gaseous Fe(CO)3(NCMe)⁺, quartet, cation of: (acetonitrile)tricarbonyliron by B2GP-PLYP-D3(BJ)//ωB97X-D3(BJ) (remark: a ground state's spin is unsure) => Eel(doublet) − Eel(quartet) -0.13 eV